With r2SCAN+rVV10, we obtain for the (0001) face of Pd3In in P6_3/mmc (15.9 Å thin film) a work function of 4.87 eV. With DFT-HSE06, we obtain for the (101) surface of CaV2Ga4 in I4/mmm (4.0 Å film) a work function of 4.49 eV. With DFT-r2SCAN, we obtain for the (001) surface of Pt2GeSn in Pmmn (13.7 Å film) (remark: doubtful) a work function of 4.55 eV. With r2SCAN+SOC, we obtain for the (110) face of TiRuRhZn in F-43m (4.3 Å thin film) a work function of 4.55 eV. With DFT (LDA), we obtain for the (100) face of Au4Ag5 in I4/mmm (8.6 Å thin film) a work function of 4.79 eV. Calculations on the (110) face of AgTeSe4 in P2/c (11.9 Å thin film) with WC yield a work function of 4.87 eV. With r2SCAN+D3(BJ)-ATM, we obtain for the (100) surface of RhPd5 in Cmmm (7.7 Å film) a work function of 5.10 eV. Calculations on the (10-10) face of ScMnGe in P-62m (5.6 Å thin film) with DFT-PBEsol yield a work function of 3.43 eV. With optB88-vdW, we obtain for the (100) face of Ta8Pt in I4/mmm (9.6 Å thin film) a work function of 4.20 eV. Calculations on a (010) thin film of Zr2PtGe (thickness: approx. 8 Å, indexing: ordered cell, substitution: Pd for outermost Pt) with DFT-PBEsol yield a work function of 3.81 eV. Calculations on a (100) thin film of ScPd2Cu (~10 Å slab cut parallel to {110} of the tetragonal parent structure, with Ag occupying the outermost Cu sites) with DFT-PBEsol yield a work function of 4.04 eV. Calculations on the (11-20) face of Zr2S3 in R-3 (9.2 Å thin film) with DFT (LDA) yield a work function of 4.90 eV.